Computed values

cubic boron nitride (#216), sulfur–carbon defect pair (S_N–C_B), charge +1, spin 1/2, about C3v symmetry, nucleus: N with 4 B at 1.54 to 1.56 Å, 3.68 Å from the atom with the most spin, mean of 3 alike
functional: r2SCAN on HSE06 geometries
remark: in a test radical the isotropic part was over 25% off the all-electron value
a_iso(¹⁴N): 5.61 MHz
nitrogen-14 anisotropic hyperfine parameter (A∥ − a)/2: 0.26 MHz

wurtzite aluminum nitride, yttrium–gallium defect pair (Y_Al–Ga_Al), charge +1, spin 1/2, about C1 symmetry, nucleus: N with 3 Al at 1.88 to 1.90 Å and 1 Ga at 1.90 Å, 2.85 Å from the atom with the most spin
functional: HSE06
a_iso(¹⁴N): 2.88 MHz
nitrogen-14 anisotropic hyperfine parameter (A∥ − a)/2: 4.21 MHz
¹⁴N nuclear quadrupole coupling constant: 1.42 MHz
EFG asymmetry (V_xx − V_yy)/V_zz: 0.07
spin density integrated over the atom's Voronoi cell: 0.075 electrons
local s-channel spin population (PAW-sphere projection): 0.002 electrons

β-silicon nitride (#176), silicon–hafnium defect pair (Si_N–Hf_Si), charge 0, spin 1/2, on the N site with 3 Si at a mean 1.74 Å, about C1 symmetry, nucleus: N with 4 Si at 1.80 to 2.03 Å, 2.03 Å from the atom with the most spin
functional: PBEsol on HSE06 geometries
a_iso(¹⁴N): 2.54 MHz
nitrogen-14 anisotropic hyperfine parameter (A∥ − a)/2: 2.27 MHz
¹⁴N nuclear quadrupole coupling constant: -1.17 MHz
spin density integrated over the atom's Voronoi cell: 0.041 electrons